Simulation summary

Pb5SnTe6 [C2/m]
functional: DFT (PBEsol)
volume: 33 Å³/atom

CdSbO2F [P2_1/m]
functional: rVV10
volume: 16 Å³/atom

CsUO3Br [P2_1/m]
functional: DFT (PBEsol)
volume: 24 Å³/atom

Ga3AlP3As [Pm]
functional: GFN1-xTB (tight binding)
volume: 22 Å³/atom

CdZn2S3 [Imm2]
functional: DFT (PBEsol)
volume: 21 Å³/atom

Heusler V3Al
functional: DFT (PBEsol)
volume: 14 Å³/atom

Ga2PAs [P4/mmm]
functional: MACE-MPA-0 (machine-learned potential)
volume: 18 Å³/atom

LaZn3Si [Fmm2]
functional: N12
volume: 18 Å³/atom

GeSiO4 [P2_1/c]
functional: DFT (PBEsol)
volume: 9 Å³/atom

Li2PdI6 [P-31m]
functional: rVV10
volume: 32 Å³/atom

AlGaSb2O8 [Cm]
functional: r2SCAN meta-GGA
volume: 12 Å³/atom

Mg2Al3InTe8 [Pm]
functional: r2SCAN meta-GGA
volume: 34 Å³/atom

Cr2RhN [R3m]
functional: MACE-MPA-0 (machine-learned potential)
volume: 11 Å³/atom

Co2Ni3Cu2 [Cm]
functional: DFT (PBEsol)
volume: 11 Å³/atom

BaCu2Ga5 [Immm]
functional: DFT (PBEsol)
volume: 18 Å³/atom

Sc8S [P-62m]
functional: r2SCAN meta-GGA
volume: 23 Å³/atom

MoVS4 [Cm]
functional: r2SCAN+D3(BJ)
volume: 17 Å³/atom

Ca2Pd3 [Cmce]
functional: DFT (PBEsol)
volume: 21 Å³/atom

Mo3Si4 [I4/mmm]
functional: r2SCAN meta-GGA
volume: 14 Å³/atom

CdNiF4 [Cmmm]
functional: HSE06 hybrid DFT
volume: 13 Å³/atom

WRu4Al3 [I4/mmm]
functional: r2SCAN meta-GGA
volume: 14 Å³/atom

Rb2CdSnTe4 [I-42m]
functional: DFT (PBEsol)
volume: 35 Å³/atom

Ba3TaNbCrO9 [P3m1]
functional: SevenNet-0 (machine-learned potential)
volume: 14 Å³/atom

NbVO5 [P2_1/m]
functional: r2SCAN+D3(BJ)
volume: 13 Å³/atom

Hf6In2N [Fm-3m]
functional: PET-OMat-S (machine-learned potential)
volume: 20 Å³/atom

YMn3Al4O12 [Im-3]
functional: r2SCAN meta-GGA
remark: not the ground state
volume: 9 Å³/atom

MoCo2Cu [I4/mmm]
functional: r2SCAN meta-GGA
volume: 12 Å³/atom

Nb12AlSi5C6 [P-62m]
functional: DFT (PBEsol)
volume: 14 Å³/atom

Be2Ge2PAs3 [C2]
functional: PBE0
volume: 19 Å³/atom

Cd4Hg4TeS7 [P1]
functional: HSE06 hybrid DFT
volume: 27 Å³/atom

Pd4Cu [I4/mmm]
functional: PET-OMat-S (machine-learned potential)
volume: 15 Å³/atom

Sr2CdTeO6 [C2/m]
functional: DFT (PBEsol)
volume: 14 Å³/atom